First-principles data

Q: What does PBE+D3 give for intermetallic BaSr3Hg2Bi4 (space group Cm)?
A: The electronic DOS in a window of about ±0.4 eV centered on the Fermi energy is 0.257 states/eV per atom and the mixing enthalpy with respect to Ibam Ba2HgBi2 and Ibam Sr2HgBi2 is 7.872 meV per atom.

Q: What does PBE give for the neutral point defect Va(O) (next to 1 Cu and 1 La) in strontium lanthanum copper oxide SrLaCuO4 (space group I4mm) (35-atom supercell)?
A: The electronic DOS in a window of about ±0.4 eV centered on the Fermi energy is 0.260 states/eV per atom.

Q: What does PBEsol give for S substituting for Se (5-fold site) in wilkmanite (Ni3Se4) (space group C2/m) (12.5% S)?
A: The electronic DOS in a window of about ±0.4 eV centered on the Fermi energy is 0.602 states/eV per atom.

Q: What does rSCAN give for MgAl3B8 (space group P6/mmm) (remark: doubtful: the k-mesh, or the interpolation on it, may be too coarse)?
A: The electronic DOS in a window of about ±0.4 eV centered on the Fermi energy is 0.107 states/eV per atom.